Calculated properties

reaction Ir(EtCp)(cod)* → Ir(cod)* + (EtCp)* on Ir(111) precovered with 3.7 CO per nm², 1.61 nm² cell, cod: 1,5-cyclooctadiene by rev-vdW-DF2 (remark: this method missed its lab check on clean surfaces' barriers; the barrier may be too high, as the path starts above the reactants' lowest state; DFT didn't follow the whole path; it binds differently on the clean surface; the clean surface's value is doubtful) -> transition-state destabilisation relative to the clean surface, both energies referenced to the gas (positive = less stable) 0.21 eV
a-InGaZnO (In:Ga:Zn = 2:1:2), Zn atom (bonded to 5 O; 3.43 Å from the defect) at an O vacancy holding one H (charge -1; as H on metal; the missing O was bonded to 1 Ga and 3 Zn; nearest metals Zn at 1.7 Å, Ga at 2.1 Å, Zn at 2.5 Å, Zn at 2.8 Å and In at 2.8 Å) by r2SCAN (remark: such values missed their lab check; a learned potential made the glass; it may ionize in a larger cell; metals trap two of the electrons, and in HSE06 such forms are almost never as stable as charge +1) -> ⁶⁷Zn quadrupole coupling C_Q (eQV_zz/h) 9.5 MHz, electric field gradient asymmetry parameter 0.53
interstitial O in amorphous InGaZnO4, at a site where it rests at charge 0 as a peroxide ion, with O bonded to Ga at 2.05 Å, and O bonded to In at 2.15 Å, In at 2.21 Å, In at 2.65 Å, Fermi level at the conduction band minimum, against ½O2 by DD-PBE0 (remark: a learned potential made the glass; not checked against measurements, and a related check on crystals missed; one site in one model; includes a lasting rearrangement of the glass) -> energy of formation for charge state -2 -1.37 eV
hydrogenated amorphous silicon (a-Si:H) containing 10% hydrogen (H12Si108 supercell), reaction Si-H + H2S → Si-SH + H2 of one molecule with one Si-H bond, at one 1.49 Å bond picked for a low transition state, with the attacked Si bonded to 1 H and 3 Si, and the leaving H to 1 Si by r²SCAN on r²SCAN+rVV10 geometries (remark: barely checked against measurements; a learned potential made the glass; other bonds change too; probably about 0.2 eV too low, to judge by coupled cluster on molecules) -> ETS − E(lowest state of the molecule beside the bond) 1.73 eV
SiH2Cl2 on an initially clean (110) surface of RuO2, coverage 0.85 per nm², intact by rev-vdW-DF2 (remark: at best metastable, as a reacted form is lower in r2SCAN+rVV10) -> shortest Cl_ads–Ru_surf bond distance 2.58 angstrom
hydroxylated monoclinic ZrO2(-111), with 4.5 bridging OH per nm², surface Zr atom (bonded to 6 O, and to N of the adsorbate; 1.6 Å below the adsorbate-free surface's top heavy atom) beside intact adsorbed NF3, coverage 0.75 per nm² by PBEsol ΔSCF on r²SCAN+rVV10 geometries (remark: its lab check passed, but had no case like this; its calibration, in a metal, may not carry over; at best metastable, as a reacted form is lower; less sure for a transition metal in a compound) -> Zr 3d5/2 BE (vs. E_vac of the adsorbate-free surface, one-point calibration to experiment) 185.57 eV
α-Al2O3 [R-3c], Ga on Al's site next to La on Al's site, in its lowest form at each charge by HSE06 (remark: its two charges lie on unlike sites or axes; not checked against measurements) -> Fermi level above EV at which the stable charge state changes between 0 and -2, for a hydrostatic volume change of -1.5% 7.471 eV, Fermi level above EV at which the stable charge state changes between 0 and -2, for a hydrostatic volume change of +1.5% 7.199 eV, thermodynamic transition level ε(0/-2) relative to the valence band maximum under +2% biaxial strain in the (001) plane 6.775 eV, (0/-2) charge transition level above the VBM at -1% strain under uniaxial stress along [100], most favorable defect orientation 7.354 eV, (0/-2) charge transition level above the VBM at +1% strain under uniaxial stress along [100], most favorable defect orientation 7.209 eV
glassy Ta2O5, reaction Ta-O + H2S → Ta-SH + H-O of one molecule with one Ta-O bond, at one 2.02 Å bond picked as typical, with the attacked Ta bonded to 6 O, and the leaving O to 2 Ta at an angle of 167° to the bond by r²SCAN on r²SCAN+rVV10 geometries (remark: barely checked against measurements; a learned potential made the glass; other bonds change too; probably about 0.2 eV too low, to judge by coupled cluster on molecules; the search is unsure in glasses with a metal; includes the molecule's move from another atom, where it may react more easily; the attacked bond doesn't fully break) -> ETS − E(lowest state of the molecule beside the bond) 1.56 eV
thermal ALD of CoSi2 on Co/Si-terminated CoSi2(110) from Co(EtCp)2, then SiH2Cl2, doses: 10 Pa for 2 s then 100 Pa for 10 s, with 5 s purges by a mean-field microkinetic model on r²SCAN+rVV10//rev-vdW-DF2 (worse than guessing on published processes) (remark: this model missed its lab check; growth from the precursor alone may be false; the model has no sink for the precursor's carbon, so any that stays limits growth; some by-products' volatility is assumed; saturation is unsure, as dense layers rebuild the surface; no growth of CoSi2, with solid SiC favoured; that may be false, as this functional puts deposition too far uphill) -> net Co atom uptake per ALD cycle at 100 °C 0.00 atoms/nm², net Si atom uptake per ALD cycle at 100 °C 0.00 atoms/nm², net Co atom uptake per ALD cycle at 200 °C 0.00 atoms/nm², net Si atom uptake per ALD cycle at 200 °C 0.00 atoms/nm², net Co atom uptake per ALD cycle at 300 °C 0.00 atoms/nm², net Si atom uptake per ALD cycle at 300 °C 0.00 atoms/nm²
(100)-oriented Si0.5Ge0.5 with a 2×1 surface whose dimer atoms each carry one H, etch step H2O2(g) → H2O (near the surface, with no covalent bond to it) + O (on a further Ge and a further Si), with the surface's Ge-Si parted (the first reaction of H2O2 near the Ge-Si dimer bond of (*Ge)(*Si)(*SiH)GeH), at a site with one Ge that starts bonded to H at 1.54, Si at 2.40, Si at 2.46 and Ge at 2.44 Å, 1.22 nm² cell by r²SCAN+rVV10 (remark: one random arrangement of the alloy) -> scissile O–O bond length in the transition-state geometry 1.71 angstrom, lower bound on the wavenumber of the unstable (imaginary) mode at the TS 364 cm^-1
monoclinic HfO2 [P21/c], Sc on Hf's site, charge +1, spin 1, about C1 symmetry, nucleus: O with 3 Hf at 2.04 to 2.14 Å, 2.71 Å from the atom with the most spin by PBEsol on HSE06 geometries (remark: a lower, rearranged state exists) -> ¹⁷O isotropic hyperfine coupling constant -2.28 MHz, anisotropic ¹⁷O hyperfine coupling constant b (A∥ = a + 2b) -4.55 MHz, ¹⁷O quadrupolar coupling constant CQ 0.72 MHz, atomic spin population (Voronoi partitioning) 0.059 electrons
cubic Fe [Im-3m], in shear on (110) along [001], other stresses relaxed by PBEsol (remark: past the first instability in PBEsol) -> minimum phonon frequency over q-points commensurate with a small supercell at a shear strain of 24.5% (excluding acoustic modes at Γ, imaginary given as negative) 2.27 THz
cubic RuTi [Pm-3m], Mn diffusing by the vacancy mechanism, on Ru's site, paired with a vacancy of Ru by RPBE on r²SCAN geometries (remark: not checked against measurements; an upper bound; activation energies built on it missed their lab check) -> 3D migration barrier 3.88 eV, peak energy of the highest impurity–vacancy exchange step, measured from the most strongly bound impurity–vacancy pair 3.04 eV
the reaction dmap* → CH3N(CH3)CH2C(CH3)O* + H* on Al/Cu-terminated η2-CuAl(001) (axes b < c < a), dmap: 1-dimethylamino-2-propoxide by rev-vdW-DF2 -> breaking C-H bond distance at the TS 2.02 angstrom, TS imaginary mode frequency with a frozen slab (absolute value) 436 cm^-1, net Bader charge of the adsorbate at the transition state -1.22 e, ΔE_ZPE‡ for the forward reaction -0.21 eV
cubic Ag [Fm-3m], Pt substituting for Ag at the (111) coherent twin boundary by r²SCAN (VASP) -> platinum Bader net charge at the nearest site to the fault plane -0.5 e, minimum Pt–Ag separation for the site nearest the fault plane 2.884 angstrom, off-site shift Δr(Pt) at the site closest to the fault 0.00 angstrom, Bader charge of Pt far from the fault -0.5 e, shortest nearest-neighbour distance d(Pt–Ag) at a site remote from the fault 2.884 angstrom, Pt off-site displacement (far from the fault plane) 0.00 angstrom
adsorbate-free Pd(111), reacted B2H6 (split into B2H5 (on Pd) and H (on Pd)), coverage 0.95 per nm² by r²SCAN on r²SCAN+rVV10 geometries (remark: other products may be lower) -> work function with the adsorbate present 5.11 eV
orthorhombic Mo2C [Pbcn], substitutional Sb on the Mo site by PBEsol on r²SCAN geometries (remark: not checked against measurements) -> heat of solution of antimony (references: bulk Sb and bulk Mo) 3.92 eV
Sb_Ti substitutional defect in amorphous Ti38B25N37, mean over sites by PBEsol on r²SCAN geometries (remark: not checked against measurements; a learned potential made the glass) -> formation energy of the substitutional atom, bulk Sb and Ti references 5.07 eV
bare Ru(10-10), ordered monolayer of the thiol C8H18S (R-SH → RS* + ½ H2, R = octyl), 4.36 molecules per nm², 1 per cell by rev-vdW-DF2 (remark: not checked against measurements) -> energy of reaction per attached molecule starting from the unfunctionalised substrate and the gas (negative if downhill) -3.00 eV, reaction energy per unit area relative to the uncoated surface and gas-phase molecules (negative = favorable) -13.1 eV/nm², substrate work function before coating 5.10 eV
B_Si associated with H near the interface between SiO2 and Si(001), model 2, 8.0 Å into the Si from interface 1 by HSE06 (remark: one site in one model; shallow levels aren't counted) -> stable charge state throughout the Si band gap 0.00 e
cubic Al [Fm-3m], tantalum atoms randomly occupying aluminum lattice sites, 2.9 per 100 lattice sites by LDA on PBEsol geometries -> electronic density of states at the Fermi energy, N(EF) 0.41 states/(eV atom)
the aqueous half-reaction [Sn(C6H4O2)(OH)3(H2O)]⁻ + 2 H⁺ + 2 e⁻ ⇌ [Sn(C6H4O2)(OH)]⁻ + 3 H2O, ligand, in any protonation state: catecholate by ωB97M-V/C-PCM//B3LYP-D4 with no outer waters (remark: the same calculation in ωB97M-V/SMD missed its lab check) -> standard reduction potential vs. SHE 0.21 V
loss of one H atom from adsorbed HCOOH to the Mo(321) surface, leaving HCOO* and H*, at a bromine precoverage of 6.3 atoms per nm², 1.11 nm² cell by harmonic transition-state theory on RPBE//rev-vdW-DF2 -> log10 of the reverse rate constant in s⁻¹ at 300 °C, per site at unit coverages 1.2
MgZnO2 [Pmc21], Ag on Mg's site, an ordered alloy by r²SCAN with HSE06 band edges (remark: a further charge may be stable; this method missed its lab check) -> highest stable charge q 1 e, lowest stable charge state q -1 e
reaction HfCp(NH)Cl* → HfCpNCl* + H* on Hf/N-terminated HfN(100) by optB88-vdW//rev-vdW-DF2 (remark: the same calculation in rev-vdW-DF2 missed its lab check; the barrier may be too low, as DFT didn't follow the whole path) -> reaction barrier measured from the adsorbed reactant 1.51 eV
a-InGaZnO (In:Ga:Zn = 1:4:1), Zn atom (bonded to 4 O; to 5 O without the defect; 2.62 Å from the defect) at interstitial H (charge -1; as H on metal; nearest metals In at 1.9 Å, Ga at 1.9 Å, Zn at 2.6 Å, Ga at 2.8 Å and Zn at 3.1 Å) by LAK on r²SCAN geometries (remark: such values missed their lab check; a learned potential made the glass; usually not the lowest form at this charge; includes a lasting rearrangement of the glass; the sign means little, as η is near 1) -> ⁶⁷Zn quadrupole coupling C_Q (eQV_zz/h) -29.1 MHz
amorphous In-Ga oxide (In:Ga = 3:1), O atom (bonded to 2 In and 1 Ga; 3.65 Å from the defect) at an O vacancy (charge 0; the missing O was bonded to 4 In; nearest metals In at 1.7 Å, In at 2.2 Å, In at 2.4 Å, In at 2.8 Å and In at 3.3 Å) by LAK on r²SCAN geometries (remark: such values missed their lab check; a learned potential made the glass; it may ionize in a larger cell) -> ¹⁷O NMR quadrupolar coupling parameter C_Q 4.99 MHz
OH/H-terminated AlN(10-10) (one OH on each top-layer Al, one H on each top-layer N), W atom (bonded to 6 F, and to O of the surface) of intact adsorbed WF6, coverage 1.08 per nm² by PBEsol ΔSCF on r²SCAN+rVV10 geometries (remark: not checked against measurements; the surface is metastable, as it has a lower form; partly dissociated, with a bond stretched by over 18%; at best metastable, as a reacted form is lower; a bond of the surface opens; less sure, as electrons probably drifted into a level that the hole pulls down; less sure for a transition metal in a compound) -> W 4f7/2 core-level shift with respect to W bound to 6 F atoms in gaseous WF6 -3.48 eV
a-InGaZnO (In:Ga:Zn = 3:2:1), Zn atom (bonded to 4 O; 3.03 Å from the defect) at interstitial H (charge -1; as H on metal; nearest metals In at 1.8 Å, In at 1.9 Å, Zn at 3.0 Å, In at 3.2 Å and Ga at 3.2 Å) by r2SCAN (remark: such values missed their lab check; a learned potential made the glass; usually not the lowest form at this charge; includes a lasting rearrangement of the glass) -> ⁶⁷Zn quadrupole coupling C_Q (eQV_zz/h) 6.3 MHz, electric field gradient asymmetry parameter 0.38
a-GaZnO (Ga:Zn = 1:1), O atom (bonded to 2 Ga and 1 Zn at 1.82 to 2.00 Å), defect-free, quenched sample 7 by HSE06 on r²SCAN geometries (remark: such values missed their lab check; a learned potential made the glass; the sign means little, as η is near 1) -> ¹⁷O NMR quadrupolar coupling parameter C_Q -4.59 MHz
second transition-state structure of Si-N bond rupture in aqueous Si(NHSiH3)(OH)2-NHSiH3 (Si₃N₄ cluster) by HF2⁻ plus NH4⁺, 3 further explicit waters, etchant at 1 mol/L, its parts already together, associative path; at this point: H transfer by B3LYP-D4/C-PCM -> d(Si–N) for the bond to the leaving group 1.812 angstrom, absolute value of the imaginary frequency 895 cm^-1
aqueous-phase reaction of H2O with Si(SiH3)(OH)2-SiH3 (Si cluster model) that breaks the Si-Si bond, 1 further explicit water, in pure water, associative path by ωB97M-V/C-PCM//B3LYP-D4 (remark: this method missed its lab check) -> ΔG‡ at 25 °C (maximum rise in G from the reactants or any prior minimum) 115.9 kJ/mol, per-bond log10 TST rate (rate in s⁻¹) in water alone at T = 25 °C -7.5